* Ga₂ZnRuSc₄ (space group R3̄m): r²SCAN unscreened free-electron (Drude) plasma energy 2.97 eV, unscreened plasma energy (minimum over polarisation directions) 2.91 eV, lowest plasmon energy 13.82 eV, solar absorptance of an opaque sample 47 %, T_vis of a 10 nm film 25 %, spectral width of the indefinite-permittivity range 0.00 eV
* Ru₃MnHf₄ (space group P4/mmm): r²SCAN magnetic polarization J 0.022 T, Fermi-level spin polarization -45 %
* C12H10CuN4O4 (space group P21/c): r2SCAN+rVV10 theoretical Eg 1.76 eV
* SnAuCe (space group P6₃mc): r²SCAN number of electrons in occupied 5d states per Ce atom 2.2, centre of gravity of the occupied Ce 5d states with respect to the top of the valence band -2.79 eV, number of electrons in occupied 4f states per Ce atom 1.2, centre of gravity of the occupied Ce 4f states with respect to the top of the valence band -0.65 eV, number of electrons in occupied 5d states per Au atom 9.5, centre of gravity of the occupied Au 5d states with respect to the top of the valence band -5.16 eV
* KCrSn2Br8 (space group P-1): r2SCAN+U+rVV10 theoretical direct band gap 1.69 eV, theoretical E_gap with SO coupling 1.58 eV
* AlSc₃N₂ (space group P6₃/mmc): r²SCAN (ρλ)_max (worst transport axis) 93.0 ×10⁻¹⁶ Ω m²
* AuScAs2O7 (space group C2): r²SCAN atomic volume 13.3 Å^3/atom
* GeP (space group R-3m): r2SCAN+rVV10 Im ε_inter at ħω = 3 eV 7.8, Im ε_inter at ħω = 5 eV 16
* CrNdGe₃ (space group P6₃/mmc): r²SCAN average imaginary part of the interband relative permittivity (800–2500 nm) 25
* CoRb₃Cl₅ (space group I4/mcm): r2SCAN+U+rVV10 magnetic moment per atom 0.00 Bohr magnetons per atom
* ReTl₂F₇ (space group C2/c): r²SCAN hole eff. mass (7° from c) 13 m0, effective mass of holes at 7° to the bc-plane normal 31 m0
* FrScC₂O₆ (space group C2/c): r²SCAN energy spacing of the two uppermost valence bands 0.00 eV
* Ir₄FeCa₂Ge₃ (space group P4̄m2): r²SCAN atomic volume 17.7 Å^3/atom
* LiIO2F2 (space group Cmcm): r²SCAN number of electrons in occupied 5p states per I atom 2.1, centre of gravity of the occupied I 5p states with respect to the top of the valence band -4.90 eV, number of electrons in occupied 2p states per O atom 5.0, centre of gravity of the occupied O 2p states with respect to the top of the valence band -1.81 eV, number of electrons in occupied 2p states per F atom 5.6, centre of gravity of the occupied F 2p states with respect to the top of the valence band -3.16 eV
* PdAl2 (space group Pnma): r²SCAN elastic stiffness C44 72.2 GPa, elastic stiffness C55 48.8 GPa, elastic stiffness C66 57.5 GPa
* AlVNb₂B₈ (space group P6/mmm): r²SCAN real dielectric function ε1(633 nm) 0.62, imaginary permittivity ε″ at 633 nm 20